RPBE//rev-vdW-DF2 run on Si-terminated CoSi2(111) with an adlayer of OH, A = 1.12 nm² (remark: not checked against measurements; lies above a mixture of thinner and denser layers in rev-vdW-DF2) finished: mean formation energy per adsorbate (3.6 per nm², against H2O(g) and H2(g)) = -0.53 eV
optB88-vdW//rev-vdW-DF2 run on H adlayer on PtSi(011) with Si termination, indexed with b < a < c, A = 1.58 nm² (remark: not checked against measurements) finished: mean formation energy per adsorbate (0.6 per nm², against H2(g)) = -0.64 eV, mean formation energy per adsorbate (2.5 per nm², against H2(g)) = -0.64 eV, mean formation energy per adsorbate (5.1 per nm², against H2(g)) = -0.63 eV, mean formation energy per adsorbate (7.6 per nm², against H2(g)) = -0.39 eV, mean formation energy per adsorbate (10.1 per nm², against H2(g)) = -0.28 eV, mean formation energy per adsorbate (12.7 per nm², against H2(g)) = -0.14 eV
rev-vdW-DF2 run on H/TiN(100) adlayer system with atomic H on the mixed N/Ti termination, A = 1.07 nm² (remark: not checked against measurements; at best metastable in rev-vdW-DF2) finished: mean formation energy per adsorbate (13.0 per nm², against H2(g)) = 0.40 eV, mean formation energy per adsorbate (20.5 per nm², against H2(g)) = 0.48 eV, mean formation energy per adsorbate (22.4 per nm², against H2(g)) = 0.49 eV
optB88-vdW//rev-vdW-DF2 run on atomic F overlayer on CsCl-type RuSi(110) terminated by both Ru and Si, A = 0.97 nm² (remark: not checked against measurements; the surface itself rearranges; at best metastable in rev-vdW-DF2) finished: mean formation energy per adsorbate (10.3 per nm², against F2(g)) = -3.47 eV